First-principles data

argutite (GeO2), point defect Zn(i); r2SCAN with HSE06 band edges (remark: a lower state may be missing; a further charge may be stable); highest stable charge state 2 e; lower limit of the stable charge states 1 e
cristobalite-like GeSe2 (space group I-42d), point defect W(Ge); DD-RSH-CAM (remark: a charge may not be stable); highest stable charge state 2 e
cubic Dy2O3, point defect Ti(Dy), at the 8a Wyckoff position with 6 O nearest neighbours, average distance 2.28 Å; HSE06 hybrid DFT (remark: this method missed its lab check); highest stable charge state 1 e
In3AlAs4 (space group P-43m), Sn on As's site, an ordered alloy; HSE06 hybrid DFT (remark: a charge may not be stable; not checked against measurements); highest stable charge state 1 e
B-Ta2O5, point defect Ca(Ta); HSE06 hybrid DFT (remark: a further charge may be stable); highest stable charge state 0.00 e; lower limit of the stable charge states -3 e
diamond-cubic Ge (space group Fd-3m), La on Ge's site; r2SCAN with HSE06 band edges (remark: a further charge may be stable; this method missed its lab check); highest stable charge state 1 e; lower limit of the stable charge states -1 e
t-Te, point defect P(Te); r2SCAN+rVV10 with HSE06 band edges (remark: this method missed its lab check); highest stable charge state 0.00 e; lower limit of the stable charge states -1 e
alpha-AlF3, point defect Ta(Al); r2SCAN with HSE06 band edges; highest stable charge state 2 e; lower limit of the stable charge states -2 e
monoclinic As2Se3 (space group P21/c), point defect Zn(i); r2SCAN+rVV10 with HSE06 band edges (remark: a further charge may be stable; a lower state may be missing); highest stable charge state 2 e; lower limit of the stable charge states 0.00 e
1T-HfS2 (space group P-3m1), point defect C(i); DD-RSH-CAM (remark: a lower state may be missing; a further charge may be stable; this method missed its lab check); highest stable charge state 4 e; lower limit of the stable charge states -2 e
cubic In4AsP3 (space group P-43m), point defect S(P), atomically ordered alloy; DD-RSH-CAM (remark: this method missed its lab check); highest stable charge state 1 e; lower limit of the stable charge states 0.00 e
tetragonal BaTiO3 (space group P4mm), point defect Ru(Ba); r2SCAN with HSE06 band edges (remark: the perfect host is probably unstable at 0 K; a charge may not be stable; a further charge may be stable; the carriers may be the host's own); highest stable charge state 6 e
rhombohedral Sb2Te3 (space group R-3m), P on Te's site, on the 6c site with 3 Sb neighbours at a mean 3.00 Å; r2SCAN+rVV10 with HSE06 band edges (remark: this method missed its lab check); highest stable charge state 0.00 e; lower limit of the stable charge states -1 e
zincblende BP, point defect Co(B); HSE06 hybrid DFT (remark: this method missed its lab check); highest stable charge state 1 e; lower limit of the stable charge states -1 e
2H-MoS2, point defect Cl(S); r2SCAN+rVV10 with HSE06 band edges (remark: this method missed its lab check); highest stable charge state 1 e
Mn on Zr's site in free-standing monolayer 1T-ZrS2; dielectric-dependent range-separated hybrid r2SCAN; most positive stable charge state 2 e; lower limit of the stable charge-state range -2 e
CuAu-I GaAlAs2, point defect Ru(Ga), atomically ordered alloy; r2SCAN with HSE06 band edges; highest stable charge state 1 e
zincblende AlP (space group F-43m), point defect O(P); DD-RSH-CAM (remark: this method missed its lab check); highest stable charge state 1 e; lower limit of the stable charge states -1 e
monoclinic ScAl7N8 (space group Cm), point defect W(Sc), atomically ordered alloy; r2SCAN with HSE06 band edges; highest stable charge state 3 e; lower limit of the stable charge states -2 e
zincite (ZnO), point defect Mg(i); HSE06 hybrid DFT (remark: a further charge may be stable; a lower state may be missing; this method missed its lab check); highest stable charge state 2 e; lower limit of the stable charge states 0.00 e
GaAl7N8 (space group Cm), interstitial Cl, an ordered alloy; DD-RSH-CAM (remark: a lower state may be missing; this method missed its lab check); highest stable charge state 1 e; lower limit of the stable charge states -1 e
ferroelectric LiNbO3 (space group R3c), point defect B(Li); DD-RSH-CAM (remark: a further charge may be stable); highest stable charge state 2 e; lower limit of the stable charge states 0.00 e
monoclinic InAl7N8 (space group Cm), point defect Be(Al), atomically ordered alloy, substitution at the 4b Wyckoff site, 4 neighbouring N atoms, average site–N distance 1.89 Å; DD-RSH-CAM (remark: a lower state may be missing; a further charge may be stable; this method missed its lab check); highest stable charge state 1 e; lower limit of the stable charge states -1 e
ceria (CeO2), point defect Ti(i); r2SCAN with HSE06 band edges (remark: a lower state may be missing; a further charge may be stable); highest stable charge state 4 e; lower limit of the stable charge states 2 e